Calculated properties

a-Al2O3 on a-InGaZn4O7, O atom (bonded to 3 Al at 1.76 to 1.84 Å; 2.2 Å from the defect's centre; 3.6 Å into the amorphous Al2O3 from the interface) at an O vacancy (charge 0; 5.1 Å into the amorphous Al2O3 from the interface) in a stack | HSE06 (remark: one small model of the interface) | net charge on O from ground-state IAO population analysis: -0.90 e
a-HfO2 on a-SiO2, O atom (bonded to 1 Si at 1.61 Å and 1 Hf at 1.94 Å with an angle of 135°; 2.8 Å from the defect's centre; 0.4 Å into the amorphous SiO2 from the interface) at an O vacancy (charge 0; 0.3 Å into the amorphous HfO2 from the interface) in a stack | HSE06 (remark: one small model of the interface) | net charge on O from ground-state IAO population analysis: -0.84 e
amorphous Al2O3 on amorphous In3GaZn2O8, O atom (bonded to 1 H at 1.00 Å and 2 Al at 1.80 to 1.83 Å; bonded to the added H; 2.0 Å into the amorphous Al2O3 from the interface) at an O vacancy with added 2 H (charge +4; 0.3 Å into the amorphous In3GaZn2O8 from the interface) in a stack | HSE06 (remark: one small model of the interface; includes a wider rearrangement of the stack; the passivant doesn't stay bonded at the defect; a lower structure may be missing) | net charge on O from ground-state IAO population analysis: -0.79 e
amorphous Al2O3 on ZnO(11-20), O atom (bonded to 3 Al at 1.79 to 1.80 Å; 5.2 Å into the amorphous Al2O3 from the interface) in a stack | HSE06 (remark: one small model of the interface) | net charge on O from ground-state IAO population analysis: -0.89 e
SiO2 on Si(001), added O atom (bonded to 1 H at 0.96 Å and 1 Si at 1.64 Å with an angle of 119°; 0.6 Å into the amorphous SiO2 from the interface) at a Si dangling bond (backed by three Si, a model of the Pb1 centre) with added OH (charge 0; 0.5 Å into the amorphous SiO2 from the interface) in a stack | HSE06 (remark: one small model of the interface) | net charge on O from ground-state IAO population analysis: -0.83 e
Si4O5N2 on Si(001), O atom (bonded to 2 Si at 1.62 to 1.65 Å with an angle of 166°; 3.3 Å from the defect's centre; 0.6 Å into the amorphous Si4O5N2 from the interface) at a Si dangling bond (backed by three Si, a centre of the Pb family) with added F (charge 0; 0.9 Å into the Si from the interface) in a stack | HSE06 (remark: one small model of the interface) | net charge on O from ground-state IAO population analysis: -0.89 e
polar-face SiO2/4H-SiC interface model 3, O atom (bonded to 2 Si at 1.57 to 1.58 Å with an angle of 156°; 3.8 Å from the defect's centre; 2.8 Å into the amorphous SiO2 from the interface at the Si face (0001) of 4H-SiC) at a Si dangling bond (backed by three C) with added F (charge 0; 0.1 Å into the amorphous SiO2 from the interface at the Si face (0001) of 4H-SiC) in a stack | HSE06 (remark: one small model of the interface) | net charge on O from ground-state IAO population analysis: -0.95 e
a-SiO2/(-201) β-Ga2O3 heterostructure, O atom (bonded to 1 Si at 1.66 Å and 2 Ga at 1.97 to 2.29 Å; 1.1 Å into the β-Ga2O3 from the interface) in a stack | HSE06 (remark: one small model of the interface) | net charge on O from ground-state IAO population analysis: -0.84 e
Al2O3 on (0001)-oriented Al0.25Ga0.75N, O atom (bonded to 3 Al at 1.78 to 2.00 Å; 6.4 Å from the defect's centre; 5.0 Å into the amorphous Al2O3 from the interface at the Ga face (0001) of Al0.25Ga0.75N) at an O vacancy (charge +1; spin moment 1 μB; 3.2 Å into the amorphous Al2O3 from the interface at the N face (000-1) of Al0.25Ga0.75N) in a stack | HSE06 (remark: one small model of the interface; the glass has partly ordered) | net charge on O from ground-state IAO population analysis: -0.90 e
La-doped HfO2/SiO2/Si(001), O atom (bonded to 2 Si at 1.65 to 1.66 Å with an angle of 134°; 3.3 Å from the defect's centre; 1.3 Å into the amorphous SiO2 from the Si/SiO2 interface at the channel's upper face) at a Si dangling bond (backed by three Si) (charge +1; 1.0 Å into the Si from the Si/SiO2 interface at the channel's upper face) in a stack | HSE06 (remark: one small model of the interface) | net charge on O from ground-state IAO population analysis: -0.88 e
Al2O3 on the cation-terminated (001) face of In0.5Ga0.5As, O atom (bonded to 3 Al at 1.79 to 1.81 Å; 2.5 Å from the defect's centre; 2.6 Å into the amorphous Al2O3 from the interface) at an O vacancy (charge +2; 3.3 Å into the amorphous Al2O3 from the interface) in a stack | HSE06 (remark: one small model of the interface; the alloy is an ordered stand-in) | net charge on O from ground-state IAO population analysis: -0.90 e
a-Al2O3 on a-SiO2, O atom (bonded to 2 Si at 1.61 to 1.62 Å with an angle of 125°; 1.3 Å into the amorphous SiO2 from the interface) in a stack | HSE06 (remark: one small model of the interface) | net charge on O from ground-state IAO population analysis: -0.90 e